Calculated properties

Q: What does DFT (PBEsol) give for hetaerolite (zinc manganite) (remark: in its own antiferromagnetic order)?
A: The net magnetic moment is 0.00 μB per atom.